DFT results

Bi3Ga3Sc10 in No. 189, neutral interstitial Sc (Sc_i), pure-element reservoirs, 32-atom supercell by DFT (r2SCAN) => energy of formation 2.2 eV
PtSe6Sn2 in No. 148, isolated sheet, 1L nanosheet by HSEsol => average electron effective mass 0.57 mₑ
NbRh8 in No. 139 by HSE12s => DOS near E_F (about ±0.2 eV) 0.690 states/eV per atom
Cu3InSn4Sr2 in No. 115, Zn-for-Cu substitution (ZnCu) (5-fold site), 1 out of 12 by SOGGA11 (remark: doubtful: it includes the strain energy of another functional's geometry) => substitutional energy 0.0 eV
TaMo8 in I4/mmm by HISS => calculated energy band gap 0.0 eV
Bi2CaS4, neutral Bi vacancy (VBi) in a sheet, cell size N_atoms = 28 by DFT (r2SCAN) (remark: doubtful) => electron affinity χ 5.4 eV
CO4Si in No. 1 by DFT (r2SCAN) => volume per atom 12 Å³ per atom
AlO4W in No. 14, (010) slab, thickness t = 9.0 Å by BEEF-vdW (remark: doubtful: it includes the strain energy of another functional's geometry) => specific surface energy 1.0 J/m²
B2KO6Sb in No. 148, neutral Li interstitial (Li_i), cell size N_atoms = 40 by r2SCANh => calculated largest gap near E_F 2.877 eV, calculated energy gap between occupied and unoccupied states 1.120 eV, total spin moment m_s of the cell 1 μB, largest on-site spin moment 0.206 μB
TiAl2 in Cmmm, V substituting for Al (site 1 of 3), 1 in 24 by DFT (r2SCAN) => substitutional energy 0.6 eV
CdPbRb2 in No. 63, neutral Pb vacancy (VPb), pure-element reservoirs, 32-atom supercell by DFT (LDA) (remark: doubtful: it includes the strain energy of another functional's geometry) => energy of formation 1.4 eV
HgSTeZn in No. 115 by hybrid DFT (HSE06) => calculated largest gap near E_F 0.788 eV, calculated energy gap between occupied and unoccupied states 0.788 eV
BaCu2EuGa4 in No. 38 by hybrid DFT (HSE06) => calculated energy band gap 0.0 eV
CoFe4Ni2Pd in No. 107, (100) slab, thickness t = 3.6 Å by DFT (r2SCAN) => DOS near E_F (about ±0.2 eV) 0.786 states/eV per atom, spin polarization around the Fermi energy -65.81 %, largest on-site spin moment 3.314 μB
Al4O12ScY3 in No. 6 by DFT (r2SCAN) (remark: doubtful) => average electron effective mass 4.82 mₑ
ErFe2Si2 in I4/mmm by PBEsol+SOC => DOS near E_F (about ±0.2 eV) 2.058 states/eV per atom, largest on-site spin moment 2.443 μB, largest magnitude of the atomic orbital moment μ_L 3.284 μB
Al5NiTi in No. 8 by hybrid DFT (HSE06) => calculated energy band gap 0.0 eV
SiSe2 (silicon diselenide) in No. 14, Rh-for-Si substitution (RhSi) (site 2 of 2), 1 out of 8 by HSE06+D3(BJ) => substitutional energy 1.9 eV
CGeSi7Sn3 in No. 8 by DFT (PBEsol) => E_f 0.2 eV per atom
A15 Cr3Ge, Ni-for-Ge substitution (NiGe), 1 out of 8 by DFT (PBEsol) => DOS near E_F (about ±0.4 eV) 0.752 states/eV per atom
Mo6Ta5Zr in No. 12, neutral Mo vacancy (VMo) (14-fold site), pure-element reservoirs, 24-atom supercell by hybrid DFT (HSE06) (remark: doubtful: it includes the strain energy of another functional's geometry) => energy of formation 2.9 eV
GeO8Si2Sn in No. 81, N-for-O substitution (NO) (next to 1 Si), 1 out of 16 by hybrid DFT (HSE06) => calculated energy gap between occupied and unoccupied states 3.218 eV, total spin moment m_s of the cell 1 μB, largest on-site spin moment 0.598 μB
Al4CoRh2 in No. 123, neutral Co on the Rh site (CoRh) (site 2 of 2), cell size N_atoms = 28 by hybrid DFT (HSE06) => DOS near E_F (about ±0.4 eV) 0.303 states/eV per atom
Ag4Sc7TaZn4 in No. 12, long dopant–dopant distance by hybrid DFT (HSE06) => DOS near E_F (about ±0.4 eV) 0.572 states/eV per atom